## rhombohedral Ga2MgS4 (space group R-3m)
r2SCAN+rVV10 results
net magnetization: 0.00 μB per atom

## antifluorite Rb2S
HSEsol results
net magnetization: 0.00 μB per atom

## Sc2TaC2 (space group C2/c)
r²SCAN results
net magnetization: 0.00 μB per atom

## monoclinic Ti4PbCa3O12 (space group Pm)
HSE results
net magnetization: 0.00 μB per atom

## tetragonal CoHfGe2 (space group P4/nmm)
r²SCAN results
net magnetization: 0.00 μB per atom

## rhombohedral GaSb2Te4 (space group R-3m)
r2SCAN+rVV10 results
net magnetization: 0.00 μB per atom

## tetragonal AlPd6V (space group P4/mmm)
r²SCAN results
net magnetization: 0.00 μB per atom

## orthorhombic Gd2BaO4 (space group Pnma)
r²SCAN results
net magnetization: 0.00 μB per atom

## MnFe2Co (space group I4/mmm)
r²SCAN results
net magnetization: 0.69 μB per atom

## hexagonal ZnZr2C (space group P63/mmc)
r²SCAN results
net magnetization: 0.00 μB per atom

## CuAl2S4 (space group Fd-3m)
r2SCAN+rVV10 results
net magnetization: 0.00 μB per atom

## tetragonal OsBaSi (space group P4/nmm)
r²SCAN results
remark: the magnetic order is undecided
net magnetization: 0.01 μB per atom